- Hf₂NbN₃(001) slab in No. 63, film 4.5 angstroms in thickness: GGA-PBEsol density of states N(E) averaged over approximately E_F ± 0.2 eV 0.473 states/eV per atom
- VReSi₄(100) slab in No. 12, film 15.3 angstroms in thickness: GGA-PBEsol density of states N(E) averaged over approximately E_F ± 0.2 eV 0.428 states/eV per atom
- indium(101̄0) slab in No. 194, film 14.5 angstroms in thickness: PBE+D3 density of states N(E) averaged over approximately E_F ± 0.2 eV 0.491 states/eV per atom
- 2H-tantalum(IV) sulfide in No. 194, freestanding sheet, 1L: PBE+D3(BJ) density of states N(E) averaged over approximately E_F ± 0.2 eV 0.748 states/eV per atom
- RuFe₂Ni₃(110) slab in No. 123, film 7.1 angstroms in thickness: GGA-PBEsol density of states N(E) averaged over approximately E_F ± 0.2 eV 1.145 states/eV per atom, spin polarisation of the electronic states near the Fermi level -22.19 %, largest on-site spin moment 2.912 μB
- BaCoNiAs₂ in No. 119: GGA-PBE density of states N(E) averaged over approximately E_F ± 0.2 eV 0.915 states/eV per atom, spin polarisation of the electronic states near the Fermi level -14.21 %, largest on-site spin moment 0.929 μB
- FeCoNi in I4mm: GGA-PBEsol density of states N(E) averaged over approximately E_F ± 0.2 eV 1.140 states/eV per atom, mean Fermi velocity ⟨v_F⟩ 2.621 10⁵ m/s, spin polarisation of the electronic states near the Fermi level -65.26 %, largest on-site spin moment 2.472 μB
- silver tin diselenide(112̄0) slab in No. 166, film 6.1 angstroms in thickness: GGA-PBE density of states N(E) averaged over approximately E_F ± 0.2 eV 0.249 states/eV per atom
- Fe₂CoCu in No. 47: RPBE density of states N(E) averaged over approximately E_F ± 0.2 eV 0.862 states/eV per atom, mean Fermi velocity ⟨v_F⟩ 2.998 10⁵ m/s, spin polarisation of the electronic states near the Fermi level -24.83 %, largest on-site spin moment 2.333 μB
- PbSnSe₂Te in No. 160, freestanding sheet, 1L: LDA density of states N(E) averaged over approximately E_F ± 0.2 eV 0.437 states/eV per atom
- PtCu₄(001) slab in No. 71, film 13.2 angstroms in thickness: LDA density of states N(E) averaged over approximately E_F ± 0.2 eV 0.392 states/eV per atom
- NbWSi4 in C2/m, (100) surface, 8.0 Å film: GGA-PBE density of states N(E) averaged over approximately E_F ± 0.2 eV 0.620 states/eV per atom